Calculated properties

With HSE06 hybrid DFT, we obtain for NaCeGe2N4 in I-4 a theoretical smallest direct gap of 3.66 eV and a theoretical Eg (with SOC) of 3.58 eV.
With HSE06+D3, we obtain for Cs4Li3MgSbTe3 in P2_1/m a theoretical smallest direct gap of 2.02 eV, a theoretical Eg (with SOC) of 1.77 eV, a density ρ of 4.60 g cm⁻³ and a formation energy with respect to competing phases of 11 meV atom⁻¹.
With HSE06 hybrid DFT, we obtain for InAlO3 in R-3 a theoretical smallest direct gap of 4.61 eV, a density ρ of 6.03 g cm⁻³ and a formation energy with respect to competing phases of 63 meV atom⁻¹.
With HSE06 hybrid DFT, we obtain for InRh(BO3)2 in R-3 a theoretical smallest direct gap of 4.10 eV.
With HSE06 hybrid DFT, we obtain for CuMg7Zn8Be15AlTe32 in P-42m a theoretical smallest direct gap of 2.84 eV.
Calculations on AlGeS in R-3m with HSE06 hybrid DFT yield a theoretical smallest direct gap of 1.01 eV, a theoretical Eg (with SOC) of 0.86 eV, a density ρ of 3.06 g cm⁻³ and a formation energy with respect to competing phases of 64 meV atom⁻¹.
Calculations on LiCd2AlTe4 in I-42m with HSE06 hybrid DFT yield a theoretical smallest direct gap of 2.47 eV and a theoretical Eg (with SOC) of 2.17 eV.
With HSE06 hybrid DFT, we obtain for Ta2Ir2GaAs in I-42d a theoretical smallest direct gap of 1.43 eV.
With r²SCAN+U+rVV10, we obtain for NaNi2CoO6 in P2/m a theoretical smallest direct gap of 1.71 eV.
Calculations on Ba2Ti3O8 in C2/m with HSE06 hybrid DFT yield a theoretical smallest direct gap of 4.37 eV.
Calculations on LaSc(BO3)2 in P21 with HSE06 hybrid DFT yield a theoretical smallest direct gap of 6.31 eV.
With HSE06 hybrid DFT, we obtain for Mg2ZnO3 in I4/mmm a theoretical smallest direct gap of 5.22 eV.